Computed values

[r2SCAN-D4/SMD//B3LYP-D4] the aqueous cleavage of the Mo-O bond of MoO2(OH)-OMoO2OH (a cluster model of MoO3) by acid hydrolysis with H3O⁺, 4 further explicit waters, etchant at 1 mol/L, hydrolysis (remark: this method missed its lab check; the metal has fewer neighbors than in many solids, so may react far more easily than its film; the metal may hold too few waters; ωB97M-V's barriers on metals are below measured ones; forms with a further bridge, which can be much lower, were left out): Δ‡G at 25 °C (greatest increase from the reactants or any preceding local minimum) = 48.4 kJ/mol, log10 of the Eyring rate constant per bond (s⁻¹) at 25 °C and 1 M etchant = 4.3
[ωB97M-V/SMD//B3LYP-D4] Ge-Ge bond cleavage by F⁻ in the germanium cluster model GeH2(GeH3)-GeH3 in water, no additional explicit waters, 1 M etchant, direct pathway without adduct formation (remark: this method missed its lab check; rough, as its top isn't a saddle; with so few waters the barrier may be far off; ωB97M-V's barriers for Ge and SiGe are far above those from measured etch rates): Δ‡G at 25 °C (greatest increase from the reactants or any preceding local minimum) = 59.2 kJ/mol, log10 of the Eyring rate constant per bond (s⁻¹) at 25 °C and 1 M etchant = 2.4, per-bond log_10(k_TST/L mol⁻¹ s⁻¹) at 25 °C in the dilute limit = 2.4
[ωB97M-V/SMD//B3LYP-D4] W-O bond breaking by H2O2(aq), without O-O scission, in WO3 modeled as a WO2(OH)-OWO2OH cluster, pathway other than the lowest located, new ligand first coordinates at the metal center, 3 additional waters treated explicitly, 1 molar etchant (remark: this method missed its lab check; the metal has fewer neighbors than in many solids, so may react far more easily than its film; the metal may hold too few waters; ωB97M-V's barriers on metals are below measured ones; forms with a further bridge, which can be much lower, were left out): Δ‡G at 25 °C (greatest increase from the reactants or any preceding local minimum) = 66.3 kJ/mol
[ωB97M-V/SMD//B3LYP-D4] the aqueous oxidation of the Si-Si bond of SiH2-SiH2 in the ring SiH2(SiH2)5 (a cluster model of amorphous silicon) by peracetic acid, 3 further explicit waters, etchant at 1 mol/L, one-step oxidation (remark: this method missed its lab check): Δ‡G at 25 °C (greatest increase from the reactants or any preceding local minimum) = 117.4 kJ/mol, log10 of the Eyring rate constant per bond (s⁻¹) at 25 °C and 1 M etchant = -7.8, per-bond log_10(k_TST/L mol⁻¹ s⁻¹) at 25 °C in the dilute limit = -7.8
[ωB97M-V/C-PCM//B3LYP-D4] Si-N bond breaking by H2F3⁻ (aqueous, SiO_xN_y cluster model Si(OSiH3)3-NHSiH3), 3 extra explicit H2O, [etchant] = 1 M, associative pathway (remark: this method missed its lab check; ωB97M-V's Si-N barriers are far below those from measured etch rates): Δ‡G at 25 °C (greatest increase from the reactants or any preceding local minimum) = 63.2 kJ/mol, log10 of the Eyring rate constant per bond (s⁻¹) at 25 °C and 1 M etchant = 1.7
[r2SCAN-D4/SMD//B3LYP-D4] Si–O bond cleavage in SiF3-OSiH3 (a cluster model of SiO2) by NH3 in aqueous solution, 3 additional explicit waters, etchant concentration 1 mol/L, associative mechanism, alternative to the lowest-energy path located (remark: this method missed its lab check; rough, as a constrained structure stands in for a saddle): Δ‡G at 25 °C (greatest increase from the reactants or any preceding local minimum) = 39.8 kJ/mol
[LC-ωPBE-D3(BJ)/SMD//B3LYP-D4] the aqueous cleavage of the Nb-O bond of NbO(OH)2-ONbO(OH)2 (a cluster model of Nb2O5) by H2O2 (keeping its O-O bond), 3 further explicit waters, etchant at 1 mol/L, an alternative to the lowest path found, a path on which the metal first binds the new group (remark: this method missed its lab check; the metal has fewer neighbors than in many solids, so may react far more easily than its film; the metal may hold too few waters; ωB97M-V's barriers on metals are below measured ones; forms with a further bridge, which can be much lower, were left out): Δ‡G at 25 °C (greatest increase from the reactants or any preceding local minimum) = 48.9 kJ/mol
[LC-ωPBE-D3(BJ)/SMD//B3LYP-D4] Si–Ge bond oxidation in SiH2(GeH3)-GeH3 (SiGe model cluster) by aqueous HO2⁻, microsolvated with 1 extra H2O, 1 mol·L⁻¹ etchant, oxidation in several steps (remark: this method missed its lab check; with so few waters the barrier may be far off; ωB97M-V's barriers for Ge and SiGe are far above those from measured etch rates): Δ‡G at 25 °C (greatest increase from the reactants or any preceding local minimum) = 63.3 kJ/mol, log10 of the Eyring rate constant per bond (s⁻¹) at 25 °C and 1 M etchant = 1.7
[ωB97M-V/C-PCM//B3LYP-D4] oxidation of the Si–H bond in SiH(OH)2-H by peracetic acid in aqueous solution, +3 explicit H₂O, c(etchant) = 1 mol/L, stepwise oxidation, alternative to the most favorable path found (remark: this method missed its lab check): Δ‡G at 25 °C (greatest increase from the reactants or any preceding local minimum) = 113.2 kJ/mol
[r2SCAN-D4/SMD//B3LYP-D4] Si–N bond-breaking reaction between H2PO4⁻ and a cluster mimicking silicon nitride (Si(NH2)F2-NHSiH3) under aqueous conditions, 3 extra explicit H2O, [etchant] = 1 M, associative pathway (remark: this method missed its lab check; probably overstates the barrier, as another protonated group would leave first; ωB97M-V's Si-N barriers are far below those from measured etch rates): Δ‡G at 25 °C (greatest increase from the reactants or any preceding local minimum) = 35.3 kJ/mol, log10 of the Eyring rate constant per bond (s⁻¹) at 25 °C and 1 M etchant = 6.6
[r2SCAN-D4/SMD//B3LYP-D4] the aqueous cleavage of the Zr-O bond of Zr(OH)F2-OZr(OH)3 (a cluster model of ZrO2) by H2O2 (keeping its O-O bond), 3 further explicit waters, etchant at 1 mol/L, a path on which the metal first binds the new group (remark: this method missed its lab check; the metal has fewer neighbors than in many solids, so may react far more easily than its film; the metal may hold too few waters; ωB97M-V's barriers on metals are below measured ones; forms with a further bridge, which can be much lower, were left out): Δ‡G at 25 °C (greatest increase from the reactants or any preceding local minimum) = 57.5 kJ/mol, log10 of the Eyring rate constant per bond (s⁻¹) at 25 °C and 1 M etchant = 2.7
[ωB97M-V/C-PCM//B3LYP-D4] aqueous cleavage of the Hf-O bond of Hf(OH)3-OAl(OH)2(H2O) (a cluster model of doped or mixed HfO2) by water, microsolvated by 3 additional waters, hydrolysis in pure water (remark: this method missed its lab check; the metal has fewer neighbors than in many solids, so may react far more easily than its film; the metal may hold too few waters; ωB97M-V's barriers on metals are below measured ones; forms with a further bridge, which can be much lower, were left out): Δ‡G at 25 °C (greatest increase from the reactants or any preceding local minimum) = 66.0 kJ/mol, log₁₀(k_TST/s⁻¹) per bond (pure H₂O, 25 °C) = 1.2
[ωB97M-V/C-PCM//B3LYP-D4] H3PO4-aided aqueous reaction of water with the SiGe model cluster Si(GeH3)3-GeH3 that breaks the Si–Ge bond, 3 extra explicit H2O, [etchant] = 1 M, direct route, no adduct (remark: this method missed its lab check; rough, as its top isn't a saddle; ωB97M-V's barriers for Ge and SiGe are far above those from measured etch rates): Δ‡G at 25 °C (greatest increase from the reactants or any preceding local minimum) = 149.5 kJ/mol, log10 of the Eyring rate constant per bond (s⁻¹) at 25 °C and 1 M etchant = -13.4
[LC-ωPBE-D3(BJ)/SMD//B3LYP-D4] Y–O bond cleavage in Y(OH)F(H2O)-OY(OH)2(H2O) (a cluster model of Y2O3) by HF in aqueous solution, 3 extra explicit H2O, [etchant] = 1 M, incoming ligand coordinates to the metal first (remark: this method missed its lab check; the metal has fewer neighbors than in many solids, so may react far more easily than its film; the metal may hold too few waters; ωB97M-V's barriers on metals are below measured ones; forms with a further bridge, which can be much lower, were left out): Δ‡G at 25 °C (greatest increase from the reactants or any preceding local minimum) = 29.9 kJ/mol, log10 of the Eyring rate constant per bond (s⁻¹) at 25 °C and 1 M etchant = 7.6
[PBE0-D3(BJ)/SMD//B3LYP-D4] aqueous reaction of water with the ZnS model cluster Zn(OH)(H2O)2-SH that breaks the Zn–S bond, microsolvated by 3 additional waters, hydrolysis in pure water (remark: this method missed its lab check; the metal has fewer neighbors than in many solids, so may react far more easily than its film; the metal may hold too few waters; ωB97M-V's barriers on metals are below measured ones): Δ‡G at 25 °C (greatest increase from the reactants or any preceding local minimum) = 69.7 kJ/mol, log₁₀(k_TST/s⁻¹) per bond (pure H₂O, 25 °C) = 0.6
[ωB97M-V/SMD//B3LYP-D4] Si-N bond scission by aqueous NH3 in Si(NHSiH3)3-NH2 (a model cluster for Si3N4), 3 extra explicit H2O, [etchant] = 1 M, associative pathway (remark: this method missed its lab check; ωB97M-V's Si-N barriers are far below those from measured etch rates): Δ‡G at 25 °C (greatest increase from the reactants or any preceding local minimum) = 73.1 kJ/mol, log10 of the Eyring rate constant per bond (s⁻¹) at 25 °C and 1 M etchant = 0.0, per-bond log_10(k_TST/L mol⁻¹ s⁻¹) at 25 °C in the dilute limit = 0.0
[ωB97M-V/C-PCM//B3LYP-D4] acid hydrolysis of the Si-C bond of SiF3-CH2NH2 by H3O⁺ in water (cluster model of an as-deposited or plasma-treated low-k film), 3 extra explicit H2O, [etchant] = 1 M, associative pathway (remark: this method missed its lab check): Gibbs free energy barrier at 25 °C (largest rise from the reactants or any preceding minimum, including off-path minima) = 127.3 kJ/mol, log10 of the Eyring rate constant per bond (s⁻¹) at 25 °C and 1 M etchant = -9.5
[PBE0-D3(BJ)/SMD//B3LYP-D4] aqueous oxidation of the Ge-Ge bond of Ge(OGeH3)(GeH3)2-GeH3 (a cluster model of germanium under its native oxide) by peracetic acid, reactants plus 3 explicit H2O, etchant conc. 1 M, multistep oxidative route (remark: this method missed its lab check; ωB97M-V's barriers for Ge and SiGe are far above those from measured etch rates): Δ‡G at 25 °C (greatest increase from the reactants or any preceding local minimum) = 93.1 kJ/mol, log10 of the Eyring rate constant per bond (s⁻¹) at 25 °C and 1 M etchant = -3.5
[LC-ωPBE-D3(BJ)/SMD//B3LYP-D4] In-O bond breaking by H2O2(aq), without O-O scission, in In2O3 modeled as an In(OH)2(H2O)-OIn(OH)2(H2O) cluster, pathway other than the lowest located, new ligand first coordinates at the metal center, 3 additional waters treated explicitly, 1 molar etchant (remark: this method missed its lab check; the metal has fewer neighbors than in many solids, so may react far more easily than its film; the metal may hold too few waters; ωB97M-V's barriers on metals are below measured ones; forms with a further bridge, which can be much lower, were left out): Δ‡G at 25 °C (greatest increase from the reactants or any preceding local minimum) = 39.9 kJ/mol
[ωB97M-V/C-PCM//B3LYP-D4] aqueous reaction of water with the WO3 model cluster WO2(OH)-OWO2OH that breaks the W–O bond, microsolvated by 4 additional waters, hydrolysis in pure water (remark: this method missed its lab check; the metal has fewer neighbors than in many solids, so may react far more easily than its film; the metal may hold too few waters; ωB97M-V's barriers on metals are below measured ones; forms with a further bridge, which can be much lower, were left out): Δ‡G at 25 °C (greatest increase from the reactants or any preceding local minimum) = 45.7 kJ/mol, log₁₀(k_TST/s⁻¹) per bond (pure H₂O, 25 °C) = 4.8
[ωB97M-V/SMD//B3LYP-D4] HF-induced Zr–O bond scission in ZrF3-OSi(OH)3 (a cluster representing zirconium silicate) in water, 3 extra explicit H2O, [etchant] = 1 M, incoming ligand coordinates to the metal first (remark: this method missed its lab check; the metal has fewer neighbors than in many solids, so may react far more easily than its film; the metal may hold too few waters; ωB97M-V's barriers on metals are below measured ones; forms with a further bridge, which can be much lower, were left out): Δ‡G at 25 °C (greatest increase from the reactants or any preceding local minimum) = 31.1 kJ/mol, log10 of the Eyring rate constant per bond (s⁻¹) at 25 °C and 1 M etchant = 7.4
[r2SCAN-D4/SMD//B3LYP-D4] Sn–O bond cleavage in Sn(OH)3-OSn(OH)3 (a cluster model of SnO2) by H3PO4 in aqueous solution, 1 further explicit water, etchant at 1 mol/L, an alternative to the lowest path found, a path on which the metal first binds the new group (remark: this method missed its lab check; the metal has fewer neighbors than in many solids, so may react far more easily than its film; the metal may hold too few waters; ωB97M-V's barriers on metals are below measured ones; forms with a further bridge, which can be much lower, were left out): Δ‡G at 25 °C (greatest increase from the reactants or any preceding local minimum) = 48.7 kJ/mol
[ωB97M-V/SMD//B3LYP-D4] reaction of In(OH)2(H2O)-OGa(OH)2(H2O) with HCl in water breaking the In-O bond (cluster model of an In, Ga, Zn or Sn oxide such as IGZO or ITO), microsolvated by 3 additional H2O, c(preassociated etchant) = 1 mol/L, entering ligand first adds to the metal center (remark: this method missed its lab check; the metal has fewer neighbors than in many solids, so may react far more easily than its film; the metal may hold too few waters; ωB97M-V's barriers on metals are below measured ones; forms with a further bridge, which can be much lower, were left out): Δ‡G at 25 °C (greatest increase from the reactants or any preceding local minimum) = 36.9 kJ/mol, log10 of the pseudo-first-order Eyring rate constant per bond in s⁻¹ at 25 °C and 1 mol/L preassociated etchant = 6.3
[LC-ωPBE-D3(BJ)/SMD//B3LYP-D4] Ga–N bond cleavage in GaCl2(H2O)-NH2 (a cluster model of GaN) by H3PO4 in aqueous solution, 3 extra explicit H2O, [etchant] = 1 M, incoming ligand coordinates to the metal first (remark: this method missed its lab check; the metal has fewer neighbors than in many solids, so may react far more easily than its film; the metal may hold too few waters; ωB97M-V's barriers on metals are below measured ones): Δ‡G at 25 °C (greatest increase from the reactants or any preceding local minimum) = 43.4 kJ/mol, log10 of the Eyring rate constant per bond (s⁻¹) at 25 °C and 1 M etchant = 5.2
[LC-ωPBE-D3(BJ)/SMD//B3LYP-D4] acid attack by aqueous H3O⁺ on the silicon nitride model cluster SiF3-N(SiH3)2 with hydrolysis of its Si–N bond, 4 extra explicit H2O, [etchant] = 1 M, associative pathway (remark: this method missed its lab check; probably too high, as the hydronium must stay beside the bond; ωB97M-V's Si-N barriers are far below those from measured etch rates): Δ‡G at 25 °C (greatest increase from the reactants or any preceding local minimum) = 47.4 kJ/mol, log10 of the Eyring rate constant per bond (s⁻¹) at 25 °C and 1 M etchant = 4.5
[LC-ωPBE-D3(BJ)/SMD//B3LYP-D4] aqueous Si-Ge scission with F⁻ as the etching species (Si(GeH3)(OH)2-GeH3 cluster for SiGe), 1 explicit waters beyond the reactants, c(etchant) = 1 mol/L, associative (remark: this method missed its lab check; with so few waters the barrier may be far off; ωB97M-V's barriers for Ge and SiGe are far above those from measured etch rates): Δ‡G at 25 °C (greatest increase from the reactants or any preceding local minimum) = 23.9 kJ/mol, log10 of the Eyring rate constant per bond (s⁻¹) at 25 °C and 1 M etchant = 8.6
[ωB97M-V/C-PCM//B3LYP-D4] the aqueous cleavage of the Si-O bond of Si(OH)2F-OSi(OH)3 (a cluster model of SiO2) by HF, 4 further explicit waters, etchant at 1 mol/L, associative path (remark: this method missed its lab check): Δ‡G at 25 °C (greatest increase from the reactants or any preceding local minimum) = 50.3 kJ/mol, log10 of the Eyring rate constant per bond (s⁻¹) at 25 °C and 1 M etchant = 4.0
[DLPNO-CCSD(T)/CBS//B3LYP-D4 plus ωB97M-V/SMD solvation] wet chemical oxidation of the Si-Si bond of Si(OH)3-SiH2F (Si cluster model) with aqueous H2O2, reactants plus 3 explicit H2O, etchant conc. 1 M, multistep oxidative route (remark: this method missed its lab check): Δ‡G at 25 °C (greatest increase from the reactants or any preceding local minimum) = 74.8 kJ/mol, log10 of the Eyring rate constant per bond (s⁻¹) at 25 °C and 1 M etchant = -0.3
[PBE0-D3(BJ)/SMD//B3LYP-D4] aqueous cleavage of the Si-O bond of Si(C(CH3)3)(CH3)2-OSiH3 (a cluster model of a silylated oxide or low-k film) by acid hydrolysis with H3O⁺, 3 extra explicit H2O, [etchant] = 1 M, direct route, no adduct (remark: this method missed its lab check; probably too high, as the hydronium must stay beside the bond): Δ‡G at 25 °C (greatest increase from the reactants or any preceding local minimum) = 116.7 kJ/mol, log10 of the Eyring rate constant per bond (s⁻¹) at 25 °C and 1 M etchant = -7.7
[ωB97M-V/C-PCM//B3LYP-D4] HO2⁻ cleavage of the Si–N bond in Si(OH)3–NHSi(OH)3 (Si3N4 cluster model) in aqueous solution, without O–O bond scission, 3 extra explicit H2O, [etchant] = 1 M, associative pathway (remark: this method missed its lab check; ωB97M-V's Si-N barriers are far below those from measured etch rates): Δ‡G at 25 °C (greatest increase from the reactants or any preceding local minimum) = 52.8 kJ/mol, log10 of the Eyring rate constant per bond (s⁻¹) at 25 °C and 1 M etchant = 3.5
[r2SCAN-D4/SMD//B3LYP-D4] aqueous V-O scission with F⁻ as the etching species (VO(OH)2-OVO(OH)2 cluster for V2O5), 3 extra explicit H2O, [etchant] = 1 M, incoming ligand coordinates to the metal first (remark: this method missed its lab check; the vibrations don't confirm a saddle; the metal has fewer neighbors than in many solids, so may react far more easily than its film; the metal may hold too few waters; ωB97M-V's barriers on metals are below measured ones; forms with a further bridge, which can be much lower, were left out): Δ‡G at 25 °C (greatest increase from the reactants or any preceding local minimum) = 53.6 kJ/mol, log10 of the Eyring rate constant per bond (s⁻¹) at 25 °C and 1 M etchant = 3.4
[ωB97M-V/C-PCM//B3LYP-D4] Hf(OH)3–OHf(OH)3 + H3O⁺(aq) (Hf–O acid hydrolysis, HfO2 cluster model), reactants plus 4 explicit H2O, etchant conc. 1 M, hydrolysis route (remark: this method missed its lab check; the metal has fewer neighbors than in many solids, so may react far more easily than its film; the metal may hold too few waters; ωB97M-V's barriers on metals are below measured ones; forms with a further bridge, which can be much lower, were left out): Δ‡G at 25 °C (greatest increase from the reactants or any preceding local minimum) = 68.2 kJ/mol, log10 of the Eyring rate constant per bond (s⁻¹) at 25 °C and 1 M etchant = 0.8